crystal	case	theory	remark	result
hydroxylated hexagonal La2O3(0001), with 10.0 OH per nm²	etch step *La + *OH + HBr(g) → *La-Br + H2O(g) (HBr turning OH into H2O), 1.20 nm^2 surface supercell	r2SCAN+rVV10	not checked against measurements; the surface has many forms, and lower ones may exist; the surface is metastable, as it has a lower form	ΔE (separated reactants → separated products) -1.30 eV; best-site net reaction energy including product desorption, relative to the separated reactants -1.53 eV; final-state energy before desorption, relative to the separated reactants -1.67 eV
reaction Ru(cod)(CO)3(g) + 8 HCOOH(g) → Ru(s) + 19 CO(g) + 14 H2(g)	cod: 1,5-cyclooctadiene	rev-vdW-DF2	this method missed its lab check, putting depositions too far uphill	ΔE_elec of reaction 22.66 eV; free energy change of the reaction at 200 °C, 1 bar of each gas 2.76 eV; free energy change of the reaction at 300 °C, 1 bar of each gas -0.59 eV; free energy change of the reaction at 400 °C, 1 bar of each gas -3.96 eV
the gas-phase dissociative ionization e⁻ + RhCp(CO)(CNMe) → RhCp(CNMe) + CO⁺ + 2 e⁻	CNMe: methyl isocyanide	PBE0-D3(BJ)//ωB97X-D3(BJ)	not checked against measurements; a ground state's spin is unsure	thermochemical threshold Eth(0 K) 16.48 eV
SiO₂/4H-SiC (polar faces)	O atom (bonded to 2 Si at 1.61 to 1.67 Å with an angle of 118°; 1.7 Å from the defect's centre; 3.0 Å into the amorphous SiO2 from the interface at the Si face (0001) of 4H-SiC) at a Si dangling bond (backed by three O) (charge 0; spin moment 1 μB; 4.6 Å into the amorphous SiO2 from the interface at the Si face (0001) of 4H-SiC) in a stack	HSE06	one small model of the interface	O IAO charge (ground state) -0.91 e
cleavage of the Ge–H bond in the germanium cluster model GeH(GeH₃)₂–H by HF in aqueous solution	with 2 extra water molecules treated explicitly, 1 mol L⁻¹ etchant, direct pathway involving no adduct	r2SCAN-D4/SMD//B3LYP-D4	this method missed its lab check; the change with temperature is unreliable; ωB97M-V's barriers for Ge and SiGe are far above those from measured etch rates	log10 of the reaction rate per bond in 1/s from the Eyring equation at 80 °C with 1 M etchant -8.6
GaN (gallium(III) nitride)	vacancy–phosphorus defect pair (V_N–P_N), charge 0, spin 1/2, about Cs symmetry, nucleus: P with 4 Ga at 2.21 to 2.26 Å, part of the defect, 3.57 Å from the atom with the most spin	r2SCAN on HSE06 geometries	-	net unpaired spin inside the atomic Voronoi polyhedron -0.005 electrons
dissociative electron capture by SnCl₃(NiPr₂) in the gas phase giving SnCl₃ + NiPr₂⁻	-	PBE0-D3(BJ)//ωB97X-D3(BJ)	not checked against measurements	thermochemical threshold Eth(0 K) 1.74 eV
amorphous Al₂O₃ surface with an OH density of 7.2 nm⁻²	bis(ethylcyclopentadienyl)ruthenium adsorbed on a full inhibitor layer of butylphosphonic acid (bound by BuPO3H2 + OH* → PC4H10O3* + H2O; 5.4 per nm²), less one molecule per cell,, simulation cell cross-section 1.11 nm²	transition-state theory on ωB97M-V//r2SCAN+rVV10	not checked against measurements; one patch of a glass that a learned potential made; the reference layer relaxed to a lower form; the slab has a lower form; with estimated vibrations	molecular desorption activation energy from the local Arrhenius slope at 250 °C 0.92 eV; log10 of the first-order rate constant for molecular desorption in s⁻¹ at 150 °C 7.3; log10 of the first-order rate constant for molecular desorption in s⁻¹ at 250 °C 9.4; log10 of the first-order rate constant for molecular desorption in s⁻¹ at 350 °C 10.8
an isolated pair of neutral Br and Ru atoms	lowest electronic state found, relative to the separate atoms	scalar-relativistic r2SCAN	not checked against measurements	interaction energy at a separation of 0.3 Å 9521.8 eV; interaction energy at a separation of 0.35 Å 6361.5 eV; interaction energy at a separation of 0.4 Å 4469.5 eV; interaction energy at a separation of 0.45 Å 3223.4 eV; interaction energy at a separation of 0.5 Å 2294.6 eV; interaction energy at a separation of 0.6 Å 1240.0 eV
adsorbed AlCl₂F on Al/Rh-terminated RhAl(110)	-	rev-vdW-DF2	some starts fell apart, so it may be short-lived	adsorption-induced change in zero-point energy 0.02 eV; net QTAIM charge on the adsorbate -0.20 e; work function change upon adsorption at one adsorbate per 1.01 nm² 0.71 eV; highest unscaled harmonic adsorbate frequency ω_max 544 cm-1
amorphous multicomponent oxide with In, Ga and Zn cations in a mole ratio of 2:2:1	O atom (bonded to 1 In, 1 Ga and 2 Zn; 3.70 Å from the defect) at interstitial H (charge -1; as a hydroxyl; nearest metals Zn at 2.4 Å, In at 2.7 Å, In at 2.8 Å, Ga at 2.9 Å and In at 3.1 Å)	r²SCAN	such values missed their lab check; a learned potential made the glass; metals trap two of the electrons, and in HSE06 such forms are almost never as stable as charge +1	electric quadrupole coupling constant C_Q of the O-17 nucleus 3.84 MHz; quadrupole asymmetry parameter η 0.56
ZrO₂(1̄11) (monoclinic, fluorinated surface, 18.0 F/nm²)	ligand transfer F* + SiHCl(CH3)2 → Cl* + SiHF(CH3)2, which hands Cl to a top Zr atom (originally bonded to 5 F and 3 O), 1.33 nm^2 surface supercell	ωB97M-V//r2SCAN+rVV10	r2SCAN+rVV10 missed its lab check on barriers; a lower path may exist; the starting site has a lower form; the surface is metastable, as it has a lower form	E(TS) − E(adsorbed state) 1.58 eV; transition state energy with respect to the separated reactants 0.90 eV; reverse activation energy from the adsorbed products 0.56 eV
an O vacancy with added 2 H near the interface of amorphous Al2O3 on amorphous InGaZn4O7	2.2 Å into the amorphous InGaZn4O7 from interface 1	HSE06	one site in one model; the glass itself may hold the carrier; this method missed its lab check	(+2/0) charge transition level above the VBM of amorphous InGaZn₄O₇ 2.46 eV
Si(111) with 100% of its topmost atoms present as Si–H (one H each)	band of the symmetric C-H stretch of CH3 bonded to N (3 modes per cell) at the reacting site after the step Si-H* + Hf(NEtMe)4 → Si-Hf(NEtMe)3* + HNEtMe, supercell cross-section 1.2 nm²	PBEsol	not checked against measurements; the product may have lower forms; rough, from few k-points	absolute IR intensity A per cell (E ∥ surface, both directions summed) 140 km/mol
gaseous MoCl3⁻	anion of: molybdenum trichloride	ωB97M-V//ωB97X-D3(BJ)	-	lowest-energy spin multiplicity 5
8-formula-unit anatase TiO₂ cell containing 2 Sr_Ti and 2 oxygen vacancies (V_O)	lowest-energy arrangement identified, zero stress, space group P1̄	HSE06 on r2SCAN+rVV10 geometries	not checked against measurements; the anatase cell is probably only metastable; the anatase cell is partly reconstructed	calculated band-gap energy 4.2 eV
amorphous multicomponent oxide with In, Ga and Zn cations in a mole ratio of 1:3:2	Ga atom (bonded to 4 O at 1.82 to 1.84 Å), quenched, defect-free, sample ID 5	LAK on r2SCAN geometries	such values missed their lab check; a learned potential made the glass	⁷¹Ga quadrupolar coupling constant C_Q 6.2 MHz
Ge in place of one W atom 4.6 Å below the W(100) surface	-	rev-vdW-DF2	-	height of the germanium atom over the uppermost atoms of the pristine surface -4.65 Å; Δr(Ge) relative to the lattice site 0.01 Å; d_min(Ge–W) 2.74 Å; atoms-in-molecules (AIM) charge of germanium -0.34 e; Δr_max (host atoms) 0.04 Å
scandium-doped zinc blende AlN, 25 at.% on the cation sublattice	zero stress, one Al₃₆Sc₁₂N₄₈ special quasirandom structure (SQS)	LDA	not checked against measurements	ΔE relative to wurtzite 106.5 meV per formula unit
electron-impact dissociative attachment of NbF₃ gas forming NbF₂ and F⁻	-	B2GP-PLYP-D3(BJ)//ωB97X-D3(BJ)	not checked against measurements; a ground state's spin is unsure	thermochemical threshold Eth(0 K) 2.32 eV
bare β-Si3N4(0001)	Cl atom (bonded to Si, and to Si of the surface) of intact adsorbed SiMe3Cl, coverage 0.67 per nm²	HSE06 ΔSCF on r2SCAN+rVV10 geometries	its lab check passed, but had no case like this; the surface is metastable, as it has a lower form; at best metastable, as a reacted form is lower	Cl 2p3/2 BE (vs. E_vac of the adsorbate-free surface, one-point calibration to experiment) 206.38 eV
Si–Ge oxidation by H₂O₂(aq) in SiGe modeled as the SiH₂F-GeH₃ cluster	3 additional explicit water molecules, 1 M etchant, stepwise oxidation	ωB97M-V/C-PCM//B3LYP-D4	this method missed its lab check; ωB97M-V's barriers for Ge and SiGe are far above those from measured etch rates	maximum Gibbs energy rise from the reactants or any minimum to a later transition state at 25 °C 90.6 kJ/mol; log10 of the reaction rate per bond in 1/s from the Eyring equation at 25 °C with 1 M etchant -3.1
the reaction cyclo[C(CH2CH3)(SiH)CHCHCHCH]* → cyclo[C(CH2CH3)(Si)CHCHCHCH]* + H* on Ru/Si-terminated CsCl-type RuSi(110)	-	rev-vdW-DF2	-	Si-H bond length in the transition state (breaking bond) 3.32 Å; imaginary frequency of the transition state (magnitude, rigid slab) 174 cm-1; q_ads(TS), net Bader charge -0.16 e; change in forward activation energy on including zero-point energy -0.11 eV
wurtzite GaN with 4.17% Mg and 4.17% Hf on the cation sublattice	zero stress, one Ga₄₄Mg₂Hf₂N₄₈ special quasirandom structure (SQS)	r²SCAN	not checked against measurements	longitudinal acoustic velocity along c (open circuit) 7.72 km s⁻¹